First-principles data

compound; symmetry; theory; bulk modulus B [GPa]
tungsten hemiboride (W2B); I4/mcm; DFT (r2SCAN); 347